Computed values

DFT (r2SCAN) run on Pt segregated at the Σ5 (210)[001] symmetric tilt grain boundary in bcc Mo, substituting on the most open Mo site, one solute atom per 0.89 nm² (remark: this method missed its lab check) finished: ΔE_seg (bulk Mo substitutional reference, negative = exothermic segregation) = -1.15 eV